compound, space group, case, theory, remark, result
Ta4Cr3, "P6/mmm, #191", -, PBEsol, -, computed electronic band gap 0.00 eV
MoAl4, I4/m, -, MACE-MPA-0 (machine-learned potential), doubtful: the cell is unstable against strain in DFT, G_VRH 85.02 GPa; VRH Young's modulus 214.7 GPa; elastic stiffness coefficient c11 238.8 GPa; elastic stiffness coefficient c12 100.1 GPa; elastic stiffness coefficient c13 117.2 GPa; elastic stiffness coefficient c33 211.5 GPa
Li3Hg2In3Te8, "P-4, #81", -, r²SCAN, -, heat of formation -0.63 eV atom⁻¹
SrNiZnAl2, "I4mm, #107", -, HSE06, -, computed electronic band gap 0.00 eV
ScRhTe, F-43m, -, OFR2, -, atomic volume 20.3 Å³/atom
Ca4HgO5, "I4/m, #87", -, HSE06, -, computed electronic band gap 2.38 eV
ordered Al0.5In0.5N, "P-4m2, #115", -, r²SCAN, -, "average lattice thermal conductivity at 300 K 112.5 W/(m·K); κ_L (⊥ c, 300 K) 126.5 W/(m·K); phonon thermal conductivity along the c-axis at 300 K 84.53 W/(m·K); lattice thermal conductivity (κ_xx + κ_yy + κ_zz)/3 at 300 K with one isotope per element 113.8 W/(m·K)"
Hg4MgS4Te, Imm2, -, PET-MAD-S 1.6 (machine-learned potential), -, B_0 52 GPa
Ba2OsH6, "Fm-3m, #225", -, revTPSS, -, atomic volume 14.2 Å³/atom
Pb2CuZnO4, "P4/mmm, #123", -, HSE06, -, density of states within about 0.2 eV of the Fermi energy 0.079 states/eV per atom
SnPb3Se2Te2, "Fmm2, #42", -, optB86b-vdW, -, ΔH_mix relative to Pb2SeTe (Pmm2) and Sn2SeTe (Pmm2) 2.856 meV/atom
Sn3Se4Te2, P-3m1, +1.6% uniaxial strain along [11-20], r²SCAN+D3(BJ), -, lowest optical-branch frequency at the BZ center (negative for an imaginary mode) 17.14 cm⁻¹